When Ca2 Ni2 Rh1 (Immm) is calculated with PBEsol, the calculated E$_{gap}$ is 0.00 eV.
When Cu1 Sc1 Si1 Te4 (I$\bar{4}$) is calculated with PBEsol (remark: doubtful), the static dielectric constant ε$_0$ is 13.1.
We ran PBEsol on RhCu (I41/amd) and found that its elastic constant C$_{13}$ is 187.9 GPa, its elastic constant C$_{33}$ is 320.6 GPa, its elastic constant C$_{44}$ is 116.7 GPa, its direction-averaged Drude plasma frequency is 4.178 eV, its Drude plasma frequency for light polarized in the basal plane is 4.522 eV and its unscreened plasma frequency along c is 3.388 eV.
When La2 Rb1 Se4 Tl1 (P$\bar{6}$m2) is calculated with PBEsol+SOC, the calculated lowest direct band-gap energy E$_{dir}$ is 2.359 eV.
When Nb1 O4 Sb1 (Cmc2$_1$) is calculated with PET-MAD-S 1.6+D3(BJ) (machine-learned potential) (remark: without LO-TO splitting), the ω$_{max}$(Γ) is 868 1/cm.
We ran SOGGA11 on Fe1 Pt5 (Cmmm) and found that its atomic volume is 14.9 Å³/atom.
When Ac1 Ag1 H1 P1 (P4/nmm) is calculated with HSE06, the calculated E$_{gap}$ is 0.48 eV.
When Al3 Bi2 Ga1 P2 (R3m) ((0001) biaxial strain, ε = +1.5%) is calculated with MACE-MPA-0 (machine-learned potential), the atomic volume is 26.8 Å³/atom.